Calculated properties

formula & symmetry & case & method & remark & result & measured \\
\hline
RuTiP & P31m & arsenic replacing phosphorus (next to 6 Ru and 3 Ti), 1 in 9 & HSE & - & substitutional energy 1.04 eV & - \\
Mo$_3$NbAs$_6$ & Cm & neutral missing arsenic atom (site 4 of 6), 30-atom cell & TM & - & mean density of states in a window of roughly ±0.4 eV centred on E$_F$ 0.481 states/eV per atom & - \\
GaZnCuY$_3$Mg$_3$ & P3 & - & r²SCAN & - & mean density of states in a window of roughly ±0.4 eV centred on E$_F$ 0.694 states/eV per atom & - \\
wolframite-type gallium tantalate & P2/c & bromine replacing oxygen (next to 2 Ga and 1 Ta), 1 in 16 & GGA-PBEsol & - & substitutional energy 5.94 eV & - \\
2Ha-tantalum diselenide & - & - & MS0 & doubtful: the cell's symmetry or starting geometry may have kept it from a lower structure & mean density of states in a window of roughly ±0.4 eV centred on E$_F$ 0.633 states/eV per atom & - \\
PtPd3P & C2/m & - & PET-MAD-S 1.6 (machine-learned potential) & without LO-TO splitting & highest optical phonon frequency at Γ 320 cm-1 & - \\
zinc-blende cadmium selenide & - & platinum replacing cadmium, 1 in 16 & HSE & doubtful: a missing or small moment may come from starting with too little spin, or none & computed width of the largest electronic gap close to E$_F$ 0.741 eV; computed E$_{gap}$ (HOMO-LUMO) 0.000 eV & undoped CdSe (zincblende, F-43m): band gap = 1.7 eV (300 K) \\
BiYO$_3$ & R$\bar{3}$ & (0001) face, 4.9 Å film & r²SCAN & - & ionization potential 2.94 eV & - \\
Cd$_3$BeS$_2$Te$_2$ & R3m & - & OFR2 & - & effective mass of electrons 0.11 mₑ & - \\
thortveitite-type manganese pyroarsenate & - & (110) face, 15.7 Å film & LDA & not the ground state & net spin moment 0.91 μ_B/atom & - \\
Cd$_3$SeTe$_2$ & P$\bar{4}$m2 & - & AK13 & - & computed width of the largest electronic gap close to E$_F$ 1.789 eV; computed E$_{gap}$ (HOMO-LUMO) 1.789 eV & - \\
uranium trioxide (UO$_3$) & P2$_1$2$_1$2$_1$ & (100) face, 10.4 Å film & r²SCAN & - & conduction band minimum below the vacuum level 5.26 eV & - \\
Ga$_5$As$_4$Sb & I$\bar{4}$m2 & (100) face, 6.1 Å film & r²SCAN & - & conduction band minimum below the vacuum level 4.70 eV & - \\
Bi$_2$PtNiO$_8$ & P2/m & - & LDA+U & - & mean density of states in a window of roughly ±0.4 eV centred on E$_F$ 0.255 states/eV per atom; spin polarisation of the electronic states near the Fermi level -6.20 %; largest atomic spin magnetic moment 1.739 μ_B & - \\
PtSe & P4$_2$/m & neutral missing platinum atom (site 1 of 3), 32-atom cell, Pt-rich & r²SCAN & - & formation enthalpy 1.92 eV & - \\
CuNiSb$_2$ & P$\bar{3}$m1 & (10$\bar{1}$0) face, 3.5 Å film & r²SCAN & doubtful & work function φ 4.91 eV & - \\